DFT results

r2SCAN gives Mg3AgGa2Al3 (P-62m) an electronic DOS in a window of about ±0.2 eV centered on the Fermi energy of 0.328 states/eV per atom. HSE06 predicts that Cu2La2Sb2N (I4/mmm, No. 139) has an electronic DOS in a window of about ±0.2 eV centered on the Fermi energy of 0.414 states/eV per atom. vdW-DF3-opt2 predicts that WIrGe (F-43m, No. 216) has an electronic DOS in a window of about ±0.2 eV centered on the Fermi energy of 0.784 states/eV per atom and an average electron speed at the Fermi level of 3.501 10⁵ m/s. r2SCAN+D3(BJ)-ATM gives Ta5Si (R-3m) an electronic DOS in a window of about ±0.2 eV centered on the Fermi energy of 0.739 states/eV per atom.